Calculated properties

DFT (PBEsol) run on barium magnesium fluoride, (010) thin film, approximately 7 Å thick finished: lattice parameter a = 4.144 Å, cell length b = 5.718 Å, mean distance to the closest neighbouring atom = 2.074 Å, thickness between the outermost atoms = 5.221 Å
DFT (r2SCAN) run on Y₄ZnC₂Bi in No. 187, zirconium at the yttrium position (ZrY) (site 2 of 2), site fraction 1/16 finished: mean density of states in a window of roughly ±0.4 eV centred on EF = 0.580 states/eV per atom